Computed values

## Ba3Ti2PbO9 (barium titanium lead oxide) (P-3m1), neutral vacancy on the O sublattice (next to 2 Ti), 30-atom supercell, referenced to the pure elements
SOGGA results
remark: doubtful: it includes the strain energy of another functional's geometry
formation enthalpy: 1.77 eV

## AgCuBiO4 (silver copper bismuth oxide) (Imma), neutral interstitial Bi, 28-atom supercell, referenced to the pure elements
DFT-HSE06 results
remark: doubtful: it includes the strain energy of another functional's geometry
formation enthalpy: 0.34 eV